Relaxed structures from a DFT study of Cr on Ga's site at the As core of the perfect 60° dislocation in GaAs (F-43m)

They can include metastable forms and reference structures, such as a clean host or a free molecule. Learned potentials proposed many of the starting structures, and made any amorphous part.

The defect in the dipole's cell (As288CrGa287, net moment 3 μB), relaxed in r2SCAN:
576
Lattice="18.9511 -19.7375 -0.8986 22.6495 19.7375 0.508 0 0 16.0337" pbc="T T T"
As 24.818 -0.432 -0.234
As 23.011 -3.71 0.011
Ga 18.317 -2.876 0
Ga 25.317 -2.869 0.012
Ga 23.181 -6.173 0.142
As 20.647 -16.862 0.213
Ga 23.027 -16.026 0.207
As 23.191 -13.56 0.238
Ga 25.555 -12.765 0.25
As 25.608 -10.274 0.231
Ga 20.93 -9.455 0.227
As 20.876 -6.995 0.168
As 27.958 -6.917 0.204
As 16.056 -3.693 0.17
As 30.336 -3.432 0.187
Ga 16.124 -16.036 0.272
As 16.277 -13.582 0.332
Ga 18.582 -12.745 0.27
As 18.627 -10.29 0.274
Ga 27.953 -9.437 0.267
Ga 16.26 -6.146 0.269
Ga 30.3 -5.989 0.27
As 11.14 -0.603 0.349
Ga 14.074 -9.466 0.401
As 14.017 -7.04 0.411
Ga 11.71 -2.971 0.446
As 11.791 -10.28 0.52
Ga 32.877 -2.736 0.494
Ga 9.495 -6.355 0.634
As 7.18 -7.04 0.734
As 40.428 -0.437 0.667
As 33.502 -0.315 0.737
Ga 35.914 0.446 0.695
As 9.531 -3.972 0.769
As 36.461 2.869 0.841
Ga 5.178 -2.858 0.88
Ga 32.138 3.975 1.011
Ga 34.447 7.051 0.968
As 5.713 -0.441 1.075
Ga 8.14 0.332 1.065
Ga 1.201 0.44 1.05
As 8.82 2.747 1.133
As 29.902 3.115 1.145
As 32.134 6.364 1.064
As 11.312 6.012 1.242
Ga 27.564 7.079 1.243
Ga 29.824 10.289 1.17
Ga 11.347 3.462 1.251
Ga 13.65 6.927 1.32
As 13.658 9.449 1.271
As 27.531 9.5 1.261
Ga 16.003 10.273 1.346
Ga 25.336 13.587 1.344
As 14.354 -0.492 1.378
Ga 25.442 3.744 1.411
As 18.402 6.149 1.402
As 25.315 6.189 1.353
Ga 20.709 6.979 1.401
As 20.67 9.441 1.375
Ga 22.975 10.279 1.352
As 23.031 12.736 1.383
As 16.065 12.762 1.353
Ga 18.426 13.557 1.397
As 25.51 16.039 1.423
As 16.243 2.834 1.451
As 23.206 2.859 1.499
Ga 18.548 3.68 1.484
As 18.623 16.022 1.459
Ga 20.999 16.863 1.468
Ga 16.625 0.374 1.619
As 21.355 -0.446 1.735
Ga 23.611 0.42 1.726
As 28.271 -0.355 1.77
As 19.512 -3.724 2.022
Ga 21.786 -2.887 1.985
As 26.602 -3.655 2.06
Ga 28.947 -2.768 2.118
Ga 30.267 0.907 2.064
Ga 19.538 -16.025 2.225
Ga 22.041 -12.736 2.243
As 22.095 -10.27 2.233
Ga 24.424 -9.453 2.225
As 17.425 -7.027 2.246
As 24.39 -6.977 2.162
Ga 19.699 -6.177 2.165
Ga 26.715 -6.135 2.185
Cr 15.053 -2.71 2.204
As 17.201 -16.884 2.263
As 19.712 -13.567 2.267
As 29.118 -10.314 2.291
Ga 17.489 -9.469 2.282
As 31.476 -6.884 2.305
Ga 15.183 -12.73 2.351
As 15.202 -10.297 2.384
Ga 12.913 -6.206 2.439
As 12.886 -3.769 2.426
Ga 10.659 -9.497 2.548
Ga 33.855 -6.12 2.453
As 34.015 -3.635 2.505
As 10.651 -7.091 2.609
Ga 36.453 -2.862 2.57
As 36.97 -0.431 2.688
Ga 39.354 0.421 2.68
Ga 6.08 -6.208 2.759
Ga 8.47 -3.097 2.794
Ga 32.569 0.733 2.785
As 6.167 -3.778 2.858
Ga 35.463 3.79 2.865
As 35.541 6.211 2.948
As 2.273 -0.416 3.049
As 33.171 3.087 2.982
As 9.046 -0.729 3.092
Ga 4.652 0.435 3.076
As 5.205 2.863 3.108
Ga 7.652 3.622 3.134
Ga 31.004 7.129 3.092
Ga 28.761 3.911 3.166
As 7.76 6.114 3.159
As 28.724 6.319 3.229
Ga 10.138 6.895 3.228
As 30.982 9.533 3.151
Ga 13.128 0.238 3.344
As 12.661 2.715 3.289
As 14.877 6.124 3.347
As 24.114 9.452 3.349
Ga 12.487 10.322 3.255
Ga 26.396 10.304 3.281
As 26.431 12.74 3.331
As 26.597 2.918 3.42
Ga 14.983 3.637 3.414
As 21.878 6.151 3.409
Ga 17.205 6.965 3.393
Ga 24.157 7.002 3.361
As 17.18 9.443 3.359
Ga 19.51 10.263 3.379
As 19.574 12.729 3.398
Ga 21.904 13.563 3.396
Ga 24.437 16.888 3.442
As 19.752 2.84 3.512
Ga 22.027 3.692 3.488
As 22.101 16.022 3.462
As 17.856 -0.485 3.683
Ga 20.124 0.385 3.688
Ga 27.039 0.5 3.72
As 24.818 -0.432 3.772
As 23.012 -3.71 4.018
Ga 18.288 -2.932 4.001
Ga 25.317 -2.869 4.019
As 16.079 -3.896 4.11
As 20.646 -16.862 4.222
Ga 23.026 -16.026 4.216
As 23.19 -13.559 4.247
As 25.607 -10.274 4.239
Ga 20.929 -9.457 4.236
As 20.876 -6.996 4.177
As 27.958 -6.918 4.213
Ga 23.181 -6.174 4.151
As 30.335 -3.433 4.195
Ga 16.124 -16.037 4.281
As 16.277 -13.583 4.341
Ga 25.554 -12.765 4.259
Ga 18.582 -12.746 4.28
As 18.626 -10.293 4.285
Ga 27.953 -9.437 4.276
Ga 16.299 -6.287 4.294
Ga 30.3 -5.989 4.278
Ga 14.066 -9.493 4.405
As 14.017 -7.076 4.418
Ga 11.663 -3.005 4.431
As 11.144 -0.632 4.373
As 11.783 -10.295 4.529
Ga 32.876 -2.737 4.502
Ga 9.487 -6.367 4.636
As 7.172 -7.046 4.738
As 40.427 -0.437 4.675
As 33.5 -0.315 4.746
Ga 35.913 0.446 4.704
As 9.487 -3.984 4.754
As 36.461 2.868 4.849
Ga 5.177 -2.857 4.887
Ga 32.136 3.97 5.018
Ga 34.443 7.039 4.974
As 5.711 -0.44 5.083
Ga 8.136 0.332 5.074
Ga 1.199 0.44 5.059
As 8.821 2.744 5.142
As 32.13 6.358 5.072
As 29.9 3.111 5.152
Ga 27.563 7.077 5.25
Ga 29.82 10.284 5.176
Ga 11.354 3.451 5.261
As 11.314 6.004 5.25
Ga 13.65 6.924 5.328
As 13.657 9.446 5.279
As 27.527 9.497 5.268
Ga 25.44 3.742 5.418
As 18.402 6.146 5.41
As 25.313 6.187 5.361
Ga 20.708 6.978 5.408
As 20.67 9.44 5.383
Ga 16.002 10.272 5.354
Ga 22.974 10.279 5.36
As 23.031 12.736 5.39
As 16.065 12.761 5.361
Ga 18.426 13.557 5.405
Ga 25.336 13.588 5.351
As 25.509 16.039 5.431
As 14.439 -0.586 5.495
As 16.244 2.822 5.458
As 23.205 2.857 5.507
Ga 18.546 3.677 5.491
As 18.623 16.021 5.468
Ga 20.999 16.863 5.477
Ga 16.657 0.367 5.648
As 21.346 -0.448 5.74
Ga 23.604 0.417 5.729
As 28.269 -0.357 5.777
As 19.509 -3.729 6.03
Ga 21.783 -2.887 5.988
As 26.601 -3.655 6.068
Ga 14.951 -2.974 6.076
Ga 28.946 -2.769 6.127
Ga 30.265 0.903 6.072
Ga 19.538 -16.025 6.235
As 22.094 -10.271 6.243
Ga 24.423 -9.453 6.234
As 24.389 -6.977 6.172
Ga 19.706 -6.181 6.179
Ga 26.715 -6.135 6.193
As 17.2 -16.884 6.272
As 19.711 -13.568 6.278
Ga 22.04 -12.736 6.253
As 29.118 -10.315 6.298
Ga 17.495 -9.494 6.311
As 17.446 -7.06 6.29
As 31.476 -6.884 6.313
Ga 15.182 -12.734 6.362
As 15.201 -10.302 6.395
Ga 12.875 -6.268 6.433
As 12.751 -3.854 6.419
Ga 33.855 -6.121 6.461
As 34.015 -3.635 6.513
Ga 10.641 -9.522 6.555
As 10.617 -7.125 6.615
Ga 36.453 -2.862 6.579
As 36.969 -0.431 6.697
Ga 39.353 0.42 6.689
Ga 6.08 -6.208 6.766
Ga 8.471 -3.097 6.803
Ga 32.568 0.732 6.794
As 6.167 -3.777 6.864
Ga 35.462 3.788 6.874
As 33.17 3.087 6.991
As 35.539 6.209 6.957
As 9.051 -0.729 7.098
As 2.272 -0.416 7.057
Ga 4.65 0.436 7.085
As 5.205 2.863 7.116
Ga 7.652 3.621 7.142
Ga 30.996 7.116 7.1
Ga 28.758 3.904 7.174
As 7.759 6.113 7.168
As 28.717 6.311 7.237
Ga 10.139 6.892 7.235
As 30.966 9.517 7.159
As 12.667 2.693 7.293
Ga 12.487 10.321 7.262
Ga 26.397 10.306 7.288
As 26.431 12.741 7.338
Ga 13.144 0.213 7.382
As 26.594 2.914 7.428
Ga 14.984 3.631 7.418
As 14.877 6.119 7.354
As 21.881 6.158 7.418
Ga 17.204 6.963 7.4
Ga 24.16 7.006 7.369
As 17.18 9.442 7.366
As 24.115 9.455 7.356
Ga 19.509 10.262 7.387
As 19.574 12.728 7.407
Ga 21.904 13.563 7.404
As 19.761 2.855 7.521
Ga 22.034 3.702 7.496
As 22.101 16.021 7.471
Ga 24.437 16.888 7.451
As 17.89 -0.452 7.706
Ga 20.149 0.406 7.706
Ga 27.035 0.497 7.727
As 24.813 -0.434 7.778
As 23.008 -3.71 8.025
Ga 18.335 -2.884 8.013
Ga 25.314 -2.87 8.026
As 16.105 -3.764 8.121
As 20.645 -16.861 8.232
Ga 23.025 -16.027 8.225
As 25.607 -10.273 8.248
Ga 20.931 -9.457 8.247
As 20.88 -6.996 8.191
As 27.957 -6.916 8.221
Ga 23.183 -6.173 8.162
As 30.335 -3.433 8.204
Ga 16.123 -16.038 8.291
As 23.189 -13.559 8.256
Ga 18.584 -12.754 8.297
Ga 25.553 -12.765 8.267
As 18.632 -10.303 8.309
Ga 27.952 -9.435 8.283
Ga 16.272 -6.204 8.265
Ga 30.299 -5.989 8.286
As 16.276 -13.585 8.352
Ga 14.072 -9.482 8.413
As 14.014 -7.06 8.422
Ga 11.649 -3.015 8.444
As 11.145 -0.638 8.39
As 11.787 -10.289 8.536
Ga 32.876 -2.737 8.511
Ga 9.479 -6.37 8.646
As 7.166 -7.049 8.748
As 40.427 -0.437 8.684
Ga 35.912 0.445 8.713
As 9.476 -3.987 8.768
As 33.5 -0.316 8.755
Ga 5.177 -2.858 8.895
As 36.46 2.868 8.859
Ga 32.137 3.971 9.027
Ga 34.445 7.043 8.983
As 5.711 -0.441 9.09
Ga 8.135 0.331 9.079
Ga 1.199 0.44 9.068
As 8.822 2.743 9.149
As 32.131 6.359 9.081
As 29.9 3.112 9.161
Ga 29.816 10.281 9.186
Ga 11.359 3.445 9.262
As 11.315 6.001 9.255
Ga 13.65 6.924 9.334
Ga 27.562 7.075 9.259
As 13.658 9.446 9.286
As 27.524 9.495 9.277
Ga 25.442 3.743 9.427
As 18.404 6.152 9.419
As 25.313 6.188 9.369
Ga 20.71 6.982 9.417
As 20.671 9.443 9.392
Ga 16.003 10.272 9.362
Ga 22.976 10.281 9.368
As 23.032 12.737 9.398
As 16.065 12.761 9.369
Ga 18.427 13.557 9.414
Ga 25.337 13.588 9.36
As 25.509 16.039 9.439
As 14.442 -0.55 9.525
As 16.249 2.833 9.467
As 23.207 2.86 9.516
Ga 18.551 3.685 9.5
As 18.624 16.021 9.477
Ga 21.001 16.863 9.486
Ga 16.669 0.383 9.663
Ga 23.613 0.421 9.741
As 21.358 -0.442 9.754
As 28.269 -0.356 9.785
As 19.519 -3.718 10.042
Ga 21.792 -2.881 10.001
As 26.598 -3.655 10.077
Ga 14.933 -2.927 10.1
Ga 28.944 -2.769 10.135
Ga 30.265 0.904 10.079
Ga 19.538 -16.026 10.247
Ga 24.424 -9.453 10.244
As 24.389 -6.976 10.182
Ga 19.7 -6.172 10.184
Ga 26.715 -6.135 10.202
As 17.201 -16.884 10.282
As 19.712 -13.569 10.294
Ga 22.041 -12.736 10.263
As 22.095 -10.27 10.254
As 29.118 -10.312 10.303
Ga 17.485 -9.461 10.309
As 17.423 -7.014 10.271
As 31.477 -6.884 10.321
Ga 15.182 -12.728 10.37
As 15.2 -10.294 10.404
Ga 12.875 -6.262 10.443
As 12.752 -3.849 10.428
Ga 33.855 -6.12 10.469
As 34.015 -3.635 10.522
Ga 10.642 -9.52 10.563
As 10.618 -7.122 10.623
Ga 36.453 -2.862 10.587
As 36.97 -0.431 10.706
Ga 39.353 0.42 10.698
Ga 6.078 -6.209 10.776
Ga 8.464 -3.096 10.815
Ga 32.567 0.733 10.803
As 6.163 -3.778 10.876
Ga 35.462 3.79 10.883
As 33.17 3.088 11
As 35.54 6.212 10.966
As 9.047 -0.728 11.104
As 2.273 -0.417 11.065
Ga 4.651 0.434 11.094
As 5.205 2.862 11.123
Ga 7.651 3.621 11.148
Ga 30.997 7.117 11.109
Ga 28.759 3.905 11.183
As 7.76 6.113 11.174
As 28.718 6.312 11.246
Ga 10.137 6.898 11.236
As 30.967 9.518 11.167
As 12.664 2.708 11.305
Ga 12.488 10.322 11.269
Ga 26.396 10.306 11.298
As 26.43 12.741 11.348
Ga 13.143 0.234 11.406
As 26.595 2.915 11.437
Ga 14.983 3.639 11.426
As 14.878 6.126 11.362
As 21.882 6.161 11.426
Ga 17.206 6.968 11.409
Ga 24.161 7.007 11.378
As 17.181 9.446 11.375
As 24.115 9.456 11.365
Ga 19.511 10.264 11.396
As 19.575 12.73 11.415
Ga 21.906 13.564 11.413
As 19.763 2.859 11.53
Ga 22.037 3.704 11.505
As 22.105 16.022 11.48
Ga 24.443 16.887 11.462
As 17.894 -0.444 11.717
Ga 20.153 0.412 11.716
Ga 27.039 0.499 11.737
As 24.819 -0.432 11.79
As 23.009 -3.707 12.039
Ga 18.332 -2.877 12.021
Ga 25.315 -2.869 12.038
As 16.098 -3.745 12.132
As 20.648 -16.865 12.24
Ga 23.027 -16.028 12.233
As 20.873 -6.99 12.198
As 27.959 -6.917 12.23
Ga 23.179 -6.17 12.17
As 30.335 -3.432 12.211
Ga 16.124 -16.034 12.299
As 23.192 -13.561 12.264
Ga 25.555 -12.765 12.274
Ga 18.579 -12.736 12.303
As 18.621 -10.277 12.312
As 25.609 -10.274 12.256
Ga 20.927 -9.451 12.256
Ga 27.954 -9.437 12.291
Ga 16.269 -6.185 12.273
Ga 30.3 -5.989 12.295
As 16.276 -13.579 12.361
Ga 14.071 -9.473 12.423
As 14.014 -7.051 12.432
As 11.139 -0.632 12.396
As 11.788 -10.285 12.545
Ga 11.65 -3.007 12.451
Ga 32.876 -2.736 12.519
Ga 9.482 -6.367 12.654
As 40.429 -0.438 12.692
Ga 35.913 0.447 12.722
As 7.169 -7.048 12.756
As 9.48 -3.984 12.777
As 33.5 -0.314 12.763
Ga 5.186 -2.86 12.912
As 36.46 2.87 12.868
Ga 32.137 3.973 13.036
Ga 34.446 7.047 12.992
As 5.712 -0.441 13.1
Ga 8.136 0.33 13.088
Ga 1.201 0.438 13.077
As 32.133 6.362 13.09
As 8.819 2.746 13.156
As 29.901 3.114 13.17
Ga 29.818 10.283 13.194
Ga 11.344 3.476 13.258
As 11.31 6.019 13.259
Ga 13.651 6.929 13.342
Ga 27.563 7.077 13.268
As 13.658 9.45 13.295
As 27.526 9.497 13.286
Ga 25.443 3.744 13.436
As 18.405 6.155 13.427
As 25.314 6.189 13.378
Ga 20.712 6.984 13.426
As 20.672 9.445 13.401
Ga 16.004 10.274 13.37
Ga 22.977 10.282 13.378
As 23.033 12.738 13.408
As 16.066 12.762 13.378
Ga 18.427 13.557 13.422
Ga 25.339 13.588 13.371
As 14.433 -0.535 13.532
As 16.249 2.841 13.473
As 23.208 2.861 13.525
Ga 18.552 3.69 13.508
As 18.624 16.021 13.485
As 25.515 16.039 13.452
Ga 21 16.863 13.494
Ga 16.663 0.391 13.667
As 21.359 -0.438 13.764
As 28.271 -0.355 13.795
Ga 23.615 0.422 13.75
Ga 21.786 -2.878 14.015
As 19.509 -3.714 14.053
As 26.602 -3.655 14.086
Ga 14.94 -2.91 14.129
Ga 28.947 -2.768 14.144
Ga 30.267 0.906 14.09
As 24.39 -6.977 14.188
Ga 19.696 -6.168 14.195
Ga 26.716 -6.135 14.21
As 17.202 -16.884 14.288
Ga 19.539 -16.025 14.251
As 19.713 -13.567 14.293
Ga 22.042 -12.736 14.268
As 22.096 -10.27 14.258
As 29.118 -10.313 14.315
Ga 24.425 -9.453 14.25
Ga 17.48 -9.442 14.323
As 17.412 -6.989 14.29
As 31.477 -6.883 14.33
Ga 15.183 -12.723 14.38
As 15.199 -10.286 14.414
As 12.756 -3.835 14.436
Ga 12.877 -6.249 14.455
Ga 33.855 -6.12 14.478
As 34.015 -3.635 14.53
Ga 10.645 -9.514 14.572
As 10.622 -7.115 14.633
Ga 36.454 -2.862 14.595
As 36.971 -0.431 14.714
Ga 39.354 0.42 14.705
Ga 6.084 -6.208 14.787
Ga 8.49 -3.104 14.838
Ga 32.569 0.734 14.812
As 6.182 -3.779 14.892
Ga 35.463 3.793 14.892
As 33.171 3.09 15.009
As 35.541 6.216 14.975
As 9.042 -0.73 15.113
As 2.274 -0.418 15.075
Ga 4.653 0.434 15.103
As 5.206 2.862 15.133
Ga 30.998 7.12 15.117
Ga 7.652 3.622 15.157
Ga 28.759 3.907 15.192
As 7.76 6.114 15.184
As 30.97 9.522 15.176
As 12.647 2.762 15.296
As 28.719 6.315 15.255
Ga 10.137 6.896 15.25
Ga 12.488 10.323 15.279
Ga 26.399 10.307 15.307
Ga 13.102 0.32 15.362
As 26.595 2.916 15.446
Ga 14.986 3.646 15.433
As 14.879 6.131 15.372
As 21.883 6.161 15.435
Ga 17.207 6.97 15.418
Ga 24.162 7.008 15.387
As 17.181 9.447 15.384
As 24.117 9.457 15.375
Ga 19.511 10.264 15.405
As 19.575 12.73 15.424
As 26.434 12.742 15.358
Ga 21.905 13.564 15.422
As 19.763 2.861 15.538
Ga 22.037 3.705 15.513
As 22.102 16.022 15.488
Ga 24.438 16.887 15.469
As 17.893 -0.439 15.718
Ga 20.152 0.414 15.725
Ga 27.039 0.499 15.746
